DFT results

According to DFT-r2SCAN, the (301) Ir<sub>3</sub>Sm<sub>5</sub> surface in No. 130 (remark: perhaps lowered by a distortion) has a specific surface energy of 1.2 J/m^2.